Calculated properties

BeCs2O4Ti (No. 216)
functional: r²SCAN
net moment: 0.00 μB per atom

tetragonal Na3PS4 (P-421c)
functional: r²SCAN
net moment: 0.00 μB per atom

Cu2Pt3Zn (No. 65)
functional: r²SCAN
net moment: 0.00 μB per atom

Lu3InSe6 (R-3)
functional: GGA-PBEsol
net moment: 0.00 μB per atom

KNa3Ba2O4 (Cmme)
functional: r²SCAN
net moment: 0.00 μB per atom

AlCs3Te3 (No. 14)
functional: r²SCAN+rVV10
net moment: 0.00 μB per atom

Ca3Ge4Ir4 (No. 217)
functional: r²SCAN+rVV10
net moment: 0.00 μB per atom

Rb4Li2BiSb (Pmma)
functional: HSE06+D3
net moment: 0.00 μB per atom

Br2Sr (No. 164)
functional: r²SCAN
net moment: 0.00 μB per atom

BaCaO2 (Pnma)
functional: r²SCAN
net moment: 0.00 μB per atom

Ba2Cd2Pd11Ra2 (No. 166)
functional: r²SCAN
net moment: 0.00 μB per atom

Cl6HoIn (No. 22)
functional: r²SCAN+rVV10
remark: 4f moments left out
net moment: 0.00 μB per atom

Ca3O2(CN2) (P-3m1)
functional: r²SCAN
net moment: 0.00 μB per atom

CuF6Nb (No. 149)
functional: r²SCAN
net moment: 0.00 μB per atom

F6KP (No. 148)
functional: r²SCAN
net moment: 0.00 μB per atom

ArBaO2Tl2 (No. 166)
functional: rev-vdW-DF2
net moment: 0.00 μB per atom

Hf2SnC MAX phase (P63/mmc)
functional: r²SCAN
net moment: 0.00 μB per atom

B2Co2Er (No. 139)
functional: r²SCAN
remark: 4f moments left out
net moment: 0.00 μB per atom

BaLa2Cu2O6 (I4/mmm)
functional: r²SCAN
net moment: 0.00 μB per atom

CsGdO2 (No. 166)
functional: r²SCAN
net moment: 0.00 μB per atom

SrGaAsO (P63mc)
functional: r²SCAN
net moment: 0.00 μB per atom

ClOTl (No. 129)
functional: r²SCAN+rVV10
net moment: 0.00 μB per atom

CaY2Te4 (Fd-3m)
functional: r²SCAN
net moment: 0.00 μB per atom

Sb2S3 (P-3m1)
functional: GGA-PBE
net moment: 0.00 μB per atom